Calculated properties

r2SCAN+U predicts that a neutral O vacancy in Li3VO4 (Pmn21) (O-rich) has an E$_{form}$ of 5.67 eV.

r2SCAN predicts that a (021) slab of Ge2 Zr1 (Cmcm) (remark: on (021), nearest to Ge) has a r2SCAN energy of H$_{2}$ fragments coadsorbed on neighboring sites of -0.21 eV.

r2SCAN+rVV10 predicts that Br1 F2 N3 Th3 (R$\bar{3}$m) has a modulus of elasticity in shear of 32 GPa and a tensile modulus of 85 GPa.

r2SCAN predicts that α-Bi2O2(SeO3) (Aem2) has an ε$_{elec}$ from r2SCAN of 4.78.

r2SCAN predicts that H5 Na3 O16 Se4 (P$\bar{1}$) has a modulus of elasticity in shear of 15 GPa and a tensile modulus of 38 GPa.

HSE06 gives Cl31 Dy15 I16 Mg2 (P1) (remark: 4f levels left out) a computed band gap of 2.55 eV.

r2SCAN gives ZrTe3O8 (Ia-3) an E$_{ST}$ (hole) of 0.86 eV and a single-particle level of the hole polaron measured from the VBM of 2.15 eV.

r2SCAN gives Cs1 O20 Rb3 Ti6 Y4 (P1) a ΔE$_{f}$ of -3.28 eV atom⁻¹.